{"compound": "H-covered Ge(111) with one H adsorbed on each first-layer Ge atom", "system": "recoil ejection of Ge from the surface, outward normal recoil of Ge (4 Ge-Ge surface bonds, depth 2.34 Å below the top atom), cell area 1.25 nm², 0 K", "method": "r²SCAN", "mean length of its Ge-Ge bonds to the surface before the kick [Å]": 2.44}